First-principles data

- baddeleyite-type HfO2, Mn_Hf defect, charge -2, spin 5/2, about C1 symmetry, nucleus: Hf with 7 O at 1.96 to 2.28 Å, 3.83 Å from the atom with the most spin: r2SCAN on HSE06 geometries spin-up minus spin-down electron count in the atom's Voronoi cell 0.011 electrons
- wurtzite-type GaN substituted with beryllium on 6.25% of the cation sites and compensating nitrogen vacancies on 2.08% of the nitrogen sites, stress-free, one quasi-random Ga45Be3N47 cell: HSE06 on r2SCAN+rVV10 geometries (remark: this method missed its lab check) calculated VBM–CBM gap (counting any defect levels) 2.11 eV
- amorphous Si46N32C26H28 (SiCN:H, [H] = 21 at.%), reaction Si-H + NH3 → Si-NH2 + H2 of one molecule with one Si-H bond, at one 1.48 Å bond picked as typical, with the attacked Si bonded to 1 H, 1 N and 2 C, and the leaving H to 1 Si: PBE0-D3(BJ) on r2SCAN+rVV10 geometries (remark: not checked against measurements; the glass is a bond-switching model; this glass's gap and easiest reactions may be those of defects) insertion energy of the intact molecule from the gas phase to a site beside the bond in the empty glass -0.44 eV
- intermetallic Al2Ti [Cmmm, orthorhombic], jump of one matrix titanium atom into an adjacent vacant titanium site, 3.78 Å jump with fractional vector 0, -0.31, 0, with the a axis shorter than b: r2SCAN + a wind-force scattering model (remark: this method missed its lab check; may depend on the cell's size; another atom leaves its site on the way; the calculated sign isn't robust; its sign is often wrong in transition metals) electron-wind coefficient K = Z*_wind ρ for current along the jump (negative for a push along the electron flow) 37 uOhm cm
- interstitial H near the interface of Al2O3 on Al0.25Ga0.75N(0001), 3.8 Å into the amorphous Al2O3 from interface 1, the Ga face, (0001), of Al0.25Ga0.75N against Al2O3, bonded to 1 O at charge +1, bonded to 2 Al at charge -1: hybrid DFT (HSE06) (remark: one site in one model; this method missed its lab check) 17O isotropic hyperfine interaction at the main spin-bearing atom, charge state 0 -130.9 MHz
- O vacancy in the vicinity of the a-Al2O3/a-ZrO2 interface, 0.5 Å into the amorphous Al2O3 from interface 2, at a site bonded to 2 Al + 1 Zr, Fermi level at the VBM of amorphous ZrO2, against O2 molecules: hybrid DFT (HSE06) (remark: one site in one model; a nearby site is lower; a lower state of another sort isn't counted; a lower structure may be missing; not checked against measurements) defect formation energy E_f for q = +2 -0.60 eV
- molybdenum silicide (MoSi2) [I4/mmm, tetragonal], free-standing (001) nanofilm (thickness 0.39 nm), 3 atomic layers, both faces Si-terminated and cut 1.29 Å above the next Mo layer, 300 K, current along [110]: RPBE on rescaled r2SCAN geometries (remark: not checked against measurements; the relaxation wasn't fully converged; functionals differ widely on its moments) conductance per unit width in the ballistic limit (Fermi energy shifted by -0.2 eV) 6.84 G₀/nm, conductance per unit width in the ballistic limit (Fermi energy shifted by -0.1 eV) 7.26 G₀/nm, conductance per unit width in the ballistic limit (Fermi energy shifted by +0.1 eV) 7.49 G₀/nm, conductance per unit width in the ballistic limit (Fermi energy shifted by +0.2 eV) 6.54 G₀/nm
- Zr(NEtMe)4 adsorbed on TiN(111), with a full layer of O in the places of the next N, coverage 0.68 per nm², intact: r2SCAN+rVV10 (remark: an idealized termination; a bond of the surface opens) minimum N-Ti distance between adsorbate N and surface Ti 2.03 Å, largest Zr-N bond length change upon adsorption 0.264 Å, largest C-N bond length change upon adsorption 0.049 Å
- amorphous SiN:H containing 20 at.% hydrogen (modeled as Si44N62H26), reaction Si-N + H2 → Si-H + H-N of one molecule with one Si-N bond, at one 1.88 Å bond picked for a low transition state, with the attacked Si bonded to 4 N, and the leaving N to 3 Si at angles of 119° and 129° to the bond, in the product: r2SCAN+rVV10 (remark: the glass is a bond-switching model) interatomic distance from the attacked Si center to the leaving-group N 2.95 Å, r(Si_attacked–H_mol) for the molecule's attacking atom 1.46 Å, distance between the attacking H of the molecule and the transferred H 1.93 Å, distance between the leaving-group nitrogen and the transferring hydrogen 1.02 Å
- amorphous SiO2 with 4.1 OH per nm², reaction OH* + ethanedithiol → C2H5S2* + H2O (ethanedithiol = 1,2-ethanedithiol), 1.45 nm² cell: HSE06-D3(BJ)//r2SCAN+rVV10 (remark: not checked against measurements; one patch of a glass that a learned potential made; the slab has a lower form) ΔE_rxn (separated reactants → adsorbed products) -0.37 eV, ΔEr for non-interacting reactants going to non-interacting products 0.29 eV, overall energy change from isolated reactants to isolated products (with annealing of the surface) 0.09 eV, energy cost of desorbing the volatile by-product 0.65 eV
- intermetallic NiAl [Pm-3m, cubic], vacancy-assisted Zn migration, on Al's site, paired with a vacancy of Al: DFT (r2SCAN) Bader charge on Zn at the saddle point 0.17 e, Zn magnetic moment at the saddle point 0.0 μB, V_rel (saddle point) -0.4 Å3, shortest Zn–Ni separation in the transition-state geometry 2.48 Å, shortest Zn–Al separation in the transition-state geometry 2.80 Å
- NH3 on Si(111) terminated by one CH3 group per surface Si atom, coverage 0.87 per nm², intact: HSE06-D3//r2SCAN+rVV10 (remark: not checked against measurements) Ead (negative values indicate attraction to the surface) -0.13 eV
- solid Zr(C17H33N2Si2)(Me) (C17H33N2Si2 has SMILES CC(C)(C)[N-][Si](C)(C)c1cc[c-]([Si](C)(C)[N-]C(C)(C)C)c1), molecular crystal, space group P21/c, 4 formula units per primitive cell: PBE0-D4//rev-vdW-DF2 (remark: the same calculation in rev-vdW-DF2 missed its lab check on differences between like compounds) electronic energy change on sublimation (no vibrational terms) 103.6 kJ mol⁻¹, estimated sublimation enthalpy ΔH_sub at 298 K (static ΔE_sub − 2RT) 98.6 kJ mol⁻¹, van der Waals (D4) contribution to the static-lattice sublimation energy 122.2 kJ mol⁻¹
- the aqueous cleavage of the Si-N bond of Si(NH2)3-N(SiH3)2 (a cluster model of silicon nitride) by water (helped by H3PO4), 3 further explicit waters, etchant at 1 mol/L, associative path: ωB97M-V/SMD//B3LYP-D4 (remark: this method missed its lab check) ΔGRC relative to isolated reactants (T = 25 °C) 1.5 kJ mol⁻¹, Gibbs free energy of the first transition state (Si-O bond formation) relative to the separated reactants at 25 °C 10.6 kJ mol⁻¹, Gibbs energy change from the separated reactants to the first intermediate (adduct) at 25 °C -8.5 kJ mol⁻¹, relative Gibbs energy of TS2 (2 H transfers, 25 °C, separated reactants = 0) -0.7 kJ mol⁻¹, Gibbs free energy of the second intermediate (adduct) relative to the separated reactants at 25 °C -58.6 kJ mol⁻¹, Gibbs free energy change for forming the third intermediate (adduct) from the isolated reactants at 25 °C -37.4 kJ mol⁻¹
- gas-phase reaction Rh(MeCp)(C4H6) → Rh(MeCp) + butadiene, C4H6: butadiene: a collision-limit estimate on PBE0-D3(BJ) (remark: not checked against measurements) upper bound on log10(k∞/s⁻¹) at 200 °C -15.4, upper bound on log10(k∞/s⁻¹) at 300 °C -9.1, upper bound on log10(k∞/s⁻¹) at 400 °C -4.6
- amorphous SiBCN with 8% H (modelled as Si28B24N54C8H10), one triplet O2 molecule, at one cell's lowest site, centred 3 Å from the nearest atom of the undisturbed glass, closest contact O to H 2.60 Å, at rest: r2SCAN+rVV10 (remark: the glass is a bond-switching model; the search can miss sites where the gas takes an electron or reacts) net AIM charge on the molecule -0.05 e, spin moment on the molecule normalized to the free-molecule value 0.98, molecular bond distance d_mol 1.226 Å, Δr_max of the host atoms 0.02 Å, strain energy stored in the glass 0.00 eV
- the reaction (EtCp)* + O* → cyclo[C(CHCH3)CHCHCHCH]* + OH* on Ru(10-11): r2SCAN+rVV10//rev-vdW-DF2 (remark: not checked against measurements) surface reaction energy ΔE, each adsorbate in its own cell -0.12 eV
- pair of neutral Si and Fe atoms in vacuum, lowest electronic state found, classical scattering by the repulsive part of the potential, by centre-of-mass energy: scalar-relativistic LDA (remark: not checked against measurements) transport cross section at 100 eV 2.81 Å², transport cross section at 300 eV 1.72 Å², transport cross section at 1000 eV 0.835 Å², transport cross section at 3000 eV 0.382 Å²
- CH3OH* → CH3O* + H* on ethylbenzene-precovered Mo(110) (1.7 molecules/nm²), 1.75 nm² cell, PhEt: ethylbenzene: optB88-vdW//rev-vdW-DF2 (remark: the same calculation in rev-vdW-DF2 missed its lab check on clean surfaces' barriers; the search may have missed a lower arrangement of the layer; the clean surface's cell may differ in width) change in transition-state energy from the clean surface, with both energies relative to the gas 0.10 eV
- pair of neutral Mn and Au atoms in vacuum, lowest electronic state found, relative to the separate atoms: scalar-relativistic PBE0 (remark: not checked against measurements) interaction energy at a separation of 2.2 Å -1.688 eV
- amorphous Al2O3 surface bearing 7.2 OH groups per nm², reaction O-[C6H15Si]* + MoO2Cl2 → O-MoOCl2(O[C6H15Si])* at a full inhibitor layer of butyl(dimethylamino)dimethylsilane (bound by SiMe2(nBu)(NMe2) + H* → SiC6H15* + C2H7N; 2.7 per nm²), less one molecule per cell,, 1.11 nm² cell: r2SCAN+rVV10 (remark: not checked against measurements; one patch of a glass that a learned potential made; the reference layer relaxed to a lower form; the slab has a lower form) ΔE_rxn (separated reactants → adsorbed products) -1.31 eV
- gas-phase reaction NbF4(OiPr) → NbF4 + OiPr: ωB97M-V//PBE0-D3(BJ) (remark: not checked against measurements) bond strength as the dissociation enthalpy at T = 298 K 383.3 kJ mol⁻¹, free energy change ΔG for the reaction at 298 K, 1 bar 333 kJ mol⁻¹, free energy change ΔG for the reaction at 500 K, 1 bar 295 kJ mol⁻¹, free energy change ΔG for the reaction at 700 K, 1 bar 257 kJ mol⁻¹
- the gas-phase reaction SnCl3(NHiPr) → SnCl3 + NHiPr: a collision-limit estimate on PBE0-D3(BJ) (remark: not checked against measurements) upper bound on log10(k∞/s⁻¹) at 200 °C -9.1, upper bound on log10(k∞/s⁻¹) at 300 °C -3.9, upper bound on log10(k∞/s⁻¹) at 400 °C -0.4
- the gas-phase reaction InH2(OEt) → InH + EtOH: ωB97M(2)//PBE0-D3(BJ) (remark: not checked against measurements) ΔH(298 K) of reaction 43.6 kJ mol⁻¹